RPBE//rev-vdW-DF2 run on reaction Ni(iPr-amd)2* → Ni(CH3CH(CH3)NC(CH3)NC(CH3)CH3)(iPr-amd)* + H* on Al/Ni-terminated NiAl(110) precovered with 21.9 Ni per nm², 1.64 nm² cell, iPr-amd: N,N'-diisopropylacetamidinate (remark: may include the slab's own magnetism; the program warned about an electronic state) finished: activation energy (Ea) relative to the adsorbed reactant state = 1.27 eV, apparent activation energy relative to the gas-phase reactant = 0.13 eV
ωB97M-V/SMD//B3LYP-D4 with no outer waters run on [Ce(C6H5O7)(OH)(H2O)4] in aqueous solution, square antiprismatic, singlet, ligand bound by 1 alcohol O and 2 carboxyl O, protonated at carboxyl O; ligand, in any protonation state: citrate finished: HOMO energy = -9.700 eV, energy of the lowest unoccupied molecular orbital (which may be diffuse) = -1.282 eV, continuum solvation free energy ΔG_solv = -336.3 kJ mol⁻¹, electric dipole moment (μ) = 24.42 D
DFT-PBEsol run on monoclinic (P21/c) ZrO2 with Eu on 12.5% of the cation sites and compensating vacancies on 3.12% of the O sites, stress-free, one quasi-random Zr28Eu4O62 cell (remark: not checked against measurements; a more distorted form of the stress-free polar phase is lower) finished: energy relative to the polar o-phase (Pca2_1) = -36.9 meV per formula unit
r2SCAN+rVV10 run on hydroxylated α-cristobalite SiO2(101) (single silanols, 4.9 OH/nm²), reaction O-SnBr3* + NH3 → O-SnBr2(NH2)* + HBr (co-reactant's ligand exchange; following O-H* + SnBr4 → O-SnBr3* + HBr; the grafted Sn is bonded to one O of the surface), 1.63 nm² cell (remark: this method missed its lab check on barriers) finished: ΔE‡ relative to the adsorbed reactants = 1.52 eV, transition state energy ETS referenced to the non-interacting reactants = 0.23 eV, activation barrier for the reverse reaction, starting from the adsorbed products = 0.01 eV, overall energy barrier including desorption (largest rise from any state to a subsequent one) = 2.00 eV
r2SCAN molecular dynamics run on hydroxylated monoclinic HfO2(001), with 7.6 bridging OH per nm², then modified (added HCl: 0.9 per nm²), recoil ejection of Cl from the surface, kick along the outward normal to the Cl atom, which has 1 Cl-Hf bond to the surface and is outermost, 1.06 nm² cell at 0 K, one trajectory after a recoil of 6.365 eV finished: rise in potential energy 8.8 fs into the simulation = 0.47 eV, rise in potential energy 17.8 fs into the simulation = 1.18 eV, rise in potential energy 28.3 fs into the simulation = 1.88 eV, rise in potential energy 38.8 fs into the simulation = 2.43 eV, rise in potential energy 50.8 fs into the simulation = 2.92 eV
DFT-PBEsol run on α-Al2O3(0001) (hydroxylated, bridging OH: 15.3 nm⁻²), band of the O-H stretch of weakly hydrogen-bonded OH bonded to two Al (the higher in wavenumber of 2 such; one mode per cell) at the reacting site after the step O-SiMe3* + Al2Me6 → O-Al2Me5* + SiMe4 (earlier: SiMe3(NMe2) binds at O-H and loses NMe2 as HNMe2), 1.4 nm² cell (remark: such values missed their lab check in r2SCAN+rVV10; the product may have lower forms) finished: harmonic normal-mode frequency = 3732 cm-1
r2SCAN+rVV10 run on alpha-As2Te3, manganese substituting for arsenic, on the 4i site with 6 Te neighbours at a mean 2.88 Å finished: Bader charge of the Mn atom in charge state +1 = 0.87 e, Bader charge of the Mn atom in charge state 0 = 0.92 e, Bader charge of the Mn atom in charge state -1 = 0.96 e
optB86b-vdW on r2SCAN geometries run on TaN (P-6m2), gallium substituting for tantalum (remark: not checked against measurements) finished: dissolution energy of Ga with elemental bulk Ga and Ta as reference states = 4.03 eV